{"compound": "amorphous indium-gallium oxide (1:1 In:Ga)", "system": "O atom (neighbours In at 2.09 Å (which has 5 O), In at 2.09 Å (5 O), In at 2.15 Å (6 O); 2.42 Å from the defect) at an O vacancy (charge +2; the missing O was bonded to 3 In and 1 Ga; nearest metals Ga at 2.0 Å, In at 2.3 Å, In at 2.5 Å, In at 2.7 Å and In at 3.3 Å)", "method": "r²SCAN with a full core hole", "remark": "such values missed their lab check; a learned potential made the glass", "shift of the onset of the O K-edge absorption (relative to the same atom without the defect) [eV]": -0.27, "shift of the centroid of the O K-edge absorption (relative to the same atom without the defect) [eV]": -0.20}
{"compound": "chlorine atom adsorbed on the Al/Ir termination of IrAl(110)", "system": "Cl coverage 2.0 atoms/nm², lowest-energy site", "method": "BEEF-vdW on rescaled rev-vdW-DF2 geometries", "remark": "the same calculation in rev-vdW-DF2 missed its lab check on pure metals", "adsorption energy (Cl taken from gaseous HCl minus ½ H2, negative if exothermic) [eV]": -0.81}
{"compound": "nickel–indium neutral-atom pair in isolation", "system": "zero of energy at infinitely separated atoms, lowest electronic state obtained", "method": "scalar-relativistic CCSD(T)", "remark": "not checked against measurements", "interaction energy (1.4 Å apart) [eV]": 24.32, "interaction energy (1.5 Å apart) [eV]": 14.85, "interaction energy (1.6 Å apart) [eV]": 8.785, "interaction energy (1.8 Å apart) [eV]": 2.415, "interaction energy (2 Å apart) [eV]": -0.222, "interaction energy (2.2 Å apart) [eV]": -1.475}
{"compound": "SiH3Cl* dissociation to SiH3* + Cl* on the CoSi(100) surface exposing both Co and Si", "method": "r²SCAN+rVV10//rev-vdW-DF2", "remark": "not checked against measurements; the slab's lower magnetic state isn't used", "reaction energy (each species adsorbed separately) [eV]": -0.15}
{"compound": "gas-phase reaction RuO4 → RuO3 + O", "method": "PBE0-D3(BJ)", "remark": "not checked against measurements", "bond dissociation enthalpy at 298 K [kJ/mol]": 372.8, "reaction entropy at 298 K and 1 bar [J/(mol K)]": 162}
{"compound": "F on S's site in free-standing monolayer 2H-WS2", "method": "HSE", "remark": "a lower bound, as the guest's own compounds aren't counted; not checked against measurements", "formation energy when neutral (W-rich, with F from F2 gas) [eV]": -1.28, "formation energy when neutral (S-rich, with F from F2 gas) [eV]": 0.09}
{"compound": "4H-SiC", "system": "substitutional P on the Si site complexed with C on the Si site, 4H polytype, charge +1, on the Si site with 4 C at 1.88 to 1.89 Å, atom: Si with 4 C at 1.88 to 1.95 Å, 3.1 Å from the defect", "method": "HSE06 ΔSCF on r²SCAN geometries", "remark": "such values missed their lab check; the frozen core may make Si's shifts 10 to 20% too large", "core-level Si 2p binding-energy shift (relative to the same site in the perfect crystal) [eV]": 0.53, "core-level Si 2p binding-energy shift (relative to the mean over Si's sites in the perfect crystal) [eV]": 0.51}
{"compound": "gas-phase negative ion formation via e⁻ + GeOBr → GeO⁻ + Br", "method": "PBE0-D3(BJ)//ωB97X-D3(BJ)", "remark": "not checked against measurements", "thermochemical threshold energy at 0 K [eV]": 0.77}